Computed values

K<sub>2</sub>PdBr<sub>2</sub>Cl<sub>2</sub> (space group Cmmm, orthorhombic); r2SCAN+rVV10; Bader volume averaged over K sites: 20.6 Å³; Bader volume averaged over Pd sites: 22.1 Å³; Bader volume averaged over Br sites: 37.7 Å³; Bader volume averaged over Cl sites: 30.5 Å³
KTcH<sub>2</sub>F<sub>8</sub> (space group P-1, triclinic); r2SCAN+rVV10 shifted to the HSE06 gap; 589 nm refractive index for polarization 31° off the c-axis: 1.52; 589 nm refractive index along an indicatrix axis inclined at 51° to a: 1.64; 589 nm refractive index along an indicatrix axis inclined at 26° to b: 1.76
ZnBeTe<sub>2</sub> (space group Pmc2<sub>1</sub>, orthorhombic); r2SCAN+rVV10 shifted to the HSE06 gap; calculated optical absorption onset relative to E<sub>g</sub>: 0.67 eV; photon energy at which the direct absorption coefficient reaches 10 μm⁻¹: 3.90 eV; optical absorption coefficient for vertical transitions at a wavelength of 589 nm: 0.00 per μm; ideal solar conversion efficiency of a 0.5 micron thick PV cell without phonon-assisted absorption: 3.5 %
SrIr<sub>2</sub>Al<sub>2</sub> (space group P4/nmm, tetragonal); r2SCAN; interband ε<sub>2</sub> averaged over 800–2500 nm: 29
Ca<sub>3</sub>LaZn<sub>8</sub> (space group P3m1, trigonal); r2SCAN; single-crystal elastic constant C11: 98.2 GPa; single-crystal elastic constant C12: 32.9 GPa; single-crystal elastic constant C13: 30.5 GPa; single-crystal elastic constant C33: 117 GPa; single-crystal elastic constant C44: 29.7 GPa; single-crystal elastic constant C14: -1.2 GPa
Tl<sub>2</sub>Ca<sub>3</sub>Br<sub>8</sub> (space group C2/m, monoclinic); r2SCAN+rVV10; E<sub>form</sub>: -1.86 eV/atom
HfMoAl<sub>6</sub> (space group P4/mmm, tetragonal); r2SCAN; L* (CIELAB colour): 76; color coordinate a*: 3; b* value: -5; colour coordinate C* (CIELAB): 6
C18H14F2N2Si (space group P-1); r2SCAN+rVV10 shifted to the HSE06 gap; calculated optical absorption onset relative to E<sub>g</sub>: 0.07 eV; photon energy at which the direct absorption coefficient reaches 10 μm⁻¹: 3.01 eV; optical absorption coefficient for vertical transitions at a wavelength of 589 nm: 0.00 per μm; ideal solar conversion efficiency of a 0.5 micron thick PV cell without phonon-assisted absorption: 4.3 %
ZnPo (space group F-43m); r2SCAN+rVV10; shear modulus: 19.8 GPa; modulus of elasticity in tension: 51.7 GPa; lateral contraction ratio ν: 0.31; volumetric mass density: 7.33 g/cm^3; inverse volume compressibility: 44.6 GPa; universal anisotropy index A^U: 0.76 [experimental value: density 7.2 g/cm³ (sphalerite)]
PbTaSe<sub>2</sub> (space group P-6m2, hexagonal); r2SCAN; interband ε<sub>2</sub> averaged over 800–2500 nm: 11
GeSiO4 (space group I-4); r2SCAN; E<sub>form</sub>: -2.37 eV/atom
MnRh<sub>6</sub>Zn<sub>5</sub> (space group Cmmm, orthorhombic); r2SCAN; B<sub>0</sub>: 192 GPa
RbKCdCl<sub>4</sub> (space group I4mm, tetragonal); r2SCAN+rVV10; average Bader charge of Rb: 0.88 e; average Bader charge of K: 0.89 e; average Bader charge of Cd: 1.22 e; average Bader charge of Cl: -0.75 e
La<sub>3</sub>IrPd<sub>2</sub> (space group Cmmm, orthorhombic); r2SCAN; Bader volume averaged over La sites: 21.4 Å³; Bader volume averaged over Ir sites: 28.2 Å³; Bader volume averaged over Pd sites: 26.1 Å³
Zr2MnGe2 (space group P4/mbm); r2SCAN; real part of the dielectric function at 633 nm: 5.0; ε″(633 nm): 17
LaY<sub>4</sub>P<sub>5</sub> (space group Immm, orthorhombic); r2SCAN; volume: 24.0 A^3/atom
TeSe<sub>2</sub> (space group P-3m1, trigonal); r2SCAN+rVV10; slope of E<sub>g</sub> versus pressure: -148 meV/GPa; calculated ∂E<sub>g</sub>/∂(ln V): 3.86 eV; calculated direct-gap volume deformation potential a<sub>V</sub>: 3.86 eV; inverse volume compressibility: 26.1 GPa
Tl<sub>9</sub>YSe<sub>6</sub> (space group I4/m, tetragonal); r2SCAN+rVV10; calculated E<sub>g</sub> (direct): 1.06 eV; calculated E<sub>g</sub> (with SOC): 0.56 eV
CrPd<sub>6</sub>Zn<sub>5</sub> (space group Cmmm, orthorhombic); r2SCAN; density of states at the Fermi energy: 0.25 per eV per atom
LiSr<sub>2</sub>Ge<sub>3</sub> (space group Fmmm, orthorhombic); r2SCAN; lithium electric field gradient (V<sub>zz</sub>): 0.20 ×10²¹ V/m²; asymmetry parameter η of the Li EFG tensor: 0.08; magnitude of C<sub>Q</sub>(Li): 0.191 MHz; position of the highest-frequency peak in the lithium NQR spectrum: 0.096 MHz
Ba<sub>3</sub>Mg<sub>2</sub>In<sub>9</sub> (space group Immm, orthorhombic); r2SCAN; closest In–In contact distance: 2.98 Å; Mg–In nearest-neighbor distance: 3.03 Å; Ba–In nearest-neighbor distance: 3.56 Å
CrPt<sub>5</sub>Sb (space group P4/mmm, tetragonal); r2SCAN; Fermi-level DOS projected onto Cr 3d orbitals (per eV per Cr atom): 2.34; Fermi-level DOS projected onto Pt 5d orbitals (per eV per Pt atom): 0.51; Fermi-level DOS projected onto Sb 5s orbitals (per eV per Sb atom): 0.052; Fermi-level DOS projected onto Sb 5p orbitals (per eV per Sb atom): 0.20
Ba<sub>3</sub>AsN (space group Pnma, orthorhombic); r2SCAN + spin-orbit coupling; valence-band spin-splitting energy: 0.00 meV; k-linear spin-splitting coefficient of the valence band: 0.00 eV Å; CB spin splitting: 0.00 meV; spin-splitting strength α in the conduction band: 0.00 eV Å
Y<sub>3</sub>Pt<sub>7</sub>Au<sub>2</sub> (space group R-3m, rhombohedral); r2SCAN; E<sub>form</sub>: -0.93 eV/atom
MgHf<sub>2</sub>ZrN (space group P4/mmm, tetragonal); r2SCAN; absorption cross section per particle volume (C<sub>abs</sub>/V) for a small sphere immersed in water, 400 to 700 nm: 14 μm²/μm³; absorption cross section per particle volume (C<sub>abs</sub>/V) for a small sphere immersed in water, 700 to 1350 nm: 5.7 μm²/μm³
CsLiIn<sub>2</sub>Cl<sub>8</sub> (space group R-3, rhombohedral); r2SCAN+rVV10; Bader volume averaged over Cs sites: 37.6 Å³; Bader volume averaged over Li sites: 3.7 Å³; Bader volume averaged over In sites: 17.1 Å³; Bader volume averaged over Cl sites: 31.6 Å³
Co2FeAl (space group Fm-3m); r2SCAN; Fermi-level DOS projected onto Co 3d orbitals (per eV per Co atom): 0.23; Fermi-level DOS projected onto Fe 3d orbitals (per eV per Fe atom): 0.092; Fermi-level DOS projected onto Al 3p orbitals (per eV per Al atom): 0.20
ScAlGe<sub>2</sub> (space group I4/mmm, tetragonal); r2SCAN; bare conduction-electron plasma energy E<sub>p</sub>: 4.51 eV; lowest principal unscreened plasma frequency: 3.86 eV; lowest plasmon frequency: 16.63 eV; solar absorptance of an opaque sample: 35 %; luminous transmittance T<sub>lum</sub> for a 10 nm thin film: 12 %; width of the hyperbolic frequency range: 0.00 eV
Ni(IO<sub>3</sub>)<sub>2</sub>·2H<sub>2</sub>O (space group Pbca, orthorhombic); r2SCAN+rVV10; total magnetic moment per atom: 0.00 Bohr magnetons per atom
Pd<sub>3</sub>ZnIn<sub>2</sub> (space group P4/mmm, tetragonal); r2SCAN; Pd–Zn nearest-neighbor distance: 2.68 Å; Pd–In nearest-neighbor distance: 2.80 Å
NbVPt₂ (space group P4/mmm, #123); r2SCAN; width of the hyperbolic frequency range: 0.00 eV; interband ε<sub>2</sub> averaged over 800–2500 nm: 33
SrAu4ZnIn (space group I-4m2); r2SCAN; strontium electric field gradient (V<sub>zz</sub>): -0.22 ×10²¹ V/m²; asymmetry parameter η of the Sr EFG tensor: 0.00; magnitude of C<sub>Q</sub>(Sr): 1.64 MHz; position of the highest-frequency peak in the strontium NQR spectrum: 0.273 MHz